Computed values

| Crystal | System | Theory | Remark | Transition level ε(3+/4+) measured from the VBM [eV] | Transition level ε(3+/4+) measured down from the CBM [eV] |
|---|---|---|---|---|---|
| α-quartz germania | palladium replacing germanium (PdGe) | r2SCAN with HSE06 band edges | not converged with the cell's size; less sure for a partly filled d or f shell; a charge may not be stable; an unsure finite-size correction; the carriers may be the host's own; the host's gap may be too narrow | 0.03 | 5.46 |